DFT results

rock-salt ScN in Fm-3m, (001) surface plane, film thickness 6.8 Å; PBE; electron affinity χ: 3.31 eV
orthorhombic AgNO<sub>2</sub> in Imm2, sheet, layer number N = 1; r2SCAN+D3(BJ); electron affinity χ: 5.22 eV
LuAuSn in F-43m, (110) surface, 4.6 Å film; PBE; electron affinity χ: 3.20 eV
FePTe<sub>3</sub>, sheet; HSEsol; electron affinity χ: 4.70 eV
diamond cubic Si in Fd-3m, (111) surface, 6.3 Å film, hydrogen-capped; PBEsol; electron affinity χ: 3.58 eV
CdTe, (110) surface plane, film thickness 11.7 Å; HSE06@PBE; electron affinity χ: 3.83 eV; vs experiment: CdTe (F-43m): electron affinity 4.4 eV (approximate value)
wurtzite GaP in P6<sub>3</sub>mc, (11-20) surface plane, film thickness 5.7 Å; LDA; electron affinity χ: 4.87 eV; vs experiment: GaP (F-43m): electron affinity 4 eV (300 K)
2H-ZnS, (10-10) surface plane, film thickness 9.8 Å; r2SCAN; electron affinity χ: 3.38 eV; vs experiment: ZnS (phase not stated): electron affinity 4 eV